First-principles data

Experiment gives unstrained CdS (cubic, F-43m) a band gap of 2.41 eV. When zinc-blende CdS (space group F-43m) (+4.5% shear strain between [110] and [001]) is calculated with evGW@r2SCAN, the theoretical bandgap energy is 2.38 eV.
We ran SevenNet-l3i5 (machine-learned potential) on cubic GaCoHfMg (space group F$\bar{4}$3m, no. 216) (remark: without LO-TO splitting) and found that its top zone-centre optical mode is 255 cm⁻¹.
We ran r2SCAN on rhombohedral PtCoF$_6$ (space group R$\bar{3}$, no. 148) and found that its net magnetic moment μ is 0.38 Bohr magnetons per atom.
When tetragonal ZnRu$_2$V (space group P4/mmm, no. 123) ([110] axis strained uniaxially by -0.5%) is calculated with PET-MAD-S 1.6 (machine-learned potential), the V/N is 13.3 Å3/atom.
When monoclinic AlGa$_2$B$_2$P$_5$ (space group Cm, no. 8) is calculated with HSE06, the formation energy from the elements is -0.36 eV/atom.
When orthorhombic NbAu$_3$Se$_2$Te$_2$ (space group Cmm2, no. 35) is calculated with r2SCAN, the hole eff. mass (directional harmonic avg.) is 0.331 m_0, the G$_{Hill}$ is 17.80 GPa, the E$_{VRH}$ is 45.24 GPa, the Poisson's ratio ν$_H$ in the Hill approximation is 0.271 and the longitudinal sound speed in the polycrystalline material is 2.697 km s⁻¹.
We ran r2SCAN on tetragonal CdZnRuTi$_3$ (space group I4/mmm, no. 139) and found that its density of states N(E) averaged over approximately E$_F$ ± 0.4 eV is 0.717 states/eV per atom, its G$_{Hill}$ is 58.99 GPa, its E$_{VRH}$ is 155.0 GPa, its highest phonon frequency at q = 0 for the cell used in the calculation is 298.0 cm⁻¹, its enthalpy of mixing ΔH$_{mix}$ from the P4/mmm end members Ti$_3$RuZn$_2$ and Ti$_3$RuCd$_2$ is 44.51 meV per atom and its Poisson's ratio ν$_H$ in the Hill approximation is 0.314.
When trigonal Ti$_2$CN (space group P3m1, no. 156) is calculated with PBEsol, the intrinsic resistivity at 300 K is 19.0 μΩ-cm.
When orthorhombic HfCuInSe$_3$ (space group Cmcm, no. 63) is calculated with PET-OMAD-S (machine-learned potential), the formation energy from the elements is -0.81 eV/atom.
We ran PET-MAD-S 1.6 (machine-learned potential) on tetragonal ordered KNaSe$_{0.5}$Te$_{0.5}$ (space group P4mm, no. 99) and found that its V/N is 31.6 Å3/atom.
We ran rev-vdW-DF2 on monoclinic ordered Cs$_{0.5}$Rb$_{0.5}$BiS$_2$ (space group C2, no. 5) and found that its theoretical bandgap energy is 1.63 eV.
When Ca2GeP2 (space group Cmc21) is calculated with SCAN, the theoretical bandgap energy is 0.34 eV.
We ran LDA on SrPbSb2O4Cl2 (space group Amm2) and found that its theoretical bandgap energy is 2.68 eV.
In the lab, HgSe (F-43m) shows a band gap of 0.0 eV (zero-gap material). When tetragonal HgSe (space group P4$_2$/mnm, no. 136) is calculated with WC, the theoretical bandgap energy is 0.00 eV.
We ran PBEsol on orthorhombic ordered CdS$_{0.25}$Se$_{0.75}$ (space group Pmn2$_1$, no. 31) (at 4.5 GPa) and found that its lowest zone-center optical phonon frequency (negative if imaginary) is 22.01 cm⁻¹.
When hexagonal Ga$_5$IrZr$_3$ (space group P$\bar{6}$2m, no. 189) is calculated with LDA, the density of states N(E) averaged over approximately E$_F$ ± 0.2 eV is 0.379 states/eV per atom.